Simulation summary

r²SCAN+rVV10 predicts that TaNb2MoCo12 in I4mm has an electronic density of states near the Fermi level (within about 0.4 eV) of 0.789 states/eV per atom.